a-In–Ga–Zn–O with cation ratio In:Ga:Zn = 3:2:1, In atom (neighbours O at 2.06, 2.10, 2.12, 2.18, 2.28 and 2.43 Å; nearest metal Ga at 3.15 Å; 4.6 Å from the defect) at an O vacancy (charge +1; the missing O was bonded to 1 In and 2 Ga; nearest metals In at 2.1 Å, Ga at 2.2 Å, Ga at 2.4 Å, Ga at 3.2 Å and In at 3.8 Å)
functional: HSE06 on r²SCAN geometries
remark: a learned potential made the glass; this form is never the stable one in HSE06
net s spin on the atom (in its PAW sphere): 0.002 electrons
net p spin on the atom (in its PAW sphere): 0.001 electrons
net d spin on the atom (in its PAW sphere): 0.000 electrons

single Ta adatom on a WSe2 monolayer, unreacted with the surface
functional: rev-vdW-DF2
remark: the same calculation in r2SCAN+rVV10 missed its lab check; rests on an intact structure that is metastable against reacting with the surface
binding energy against the free atom (positive if bound): 1.83 eV

BCl2 + HCl abstraction channel of the gas-phase H + BCl3 reaction
functional: collision-limit rate theory on r²SCAN-D4//ωB97X-D3(BJ)
remark: no saddle was found, and the real rate may be far lower
log10 of an upper bound on the rate constant in cm³ molecule⁻¹ s⁻¹ (100 °C, high-pressure limit): -14.4
log10 of an upper bound on the rate constant in cm³ molecule⁻¹ s⁻¹ (200 °C, high-pressure limit): -12.7
log10 of an upper bound on the rate constant in cm³ molecule⁻¹ s⁻¹ (300 °C, high-pressure limit): -11.7
log10 of an upper bound on the rate constant in cm³ molecule⁻¹ s⁻¹ (400 °C, high-pressure limit): -10.9

amorphous In-Ga-Zn oxide (In:Ga:Zn = 1:3:2), Ga atom (neighbours O at 1.83, 1.89 and 1.92 Å; H at 1.60 Å; nearest metal Zn at 2.81 Å; 1.6 Å from the defect) at an O vacancy holding two H (charge 0; as two H on metals; the missing O was bonded to 1 Ga and 3 Zn; nearest metals Ga at 1.8 Å, Zn at 2.0 Å, Zn at 2.2 Å, Zn at 2.2 Å and Ga at 3.0 Å)
functional: LAK on r²SCAN geometries
remark: such values missed their lab check; a learned potential made the glass
quadrupole coupling C_Q of ⁷¹Ga: -17.9 MHz
field-gradient asymmetry η: 0.59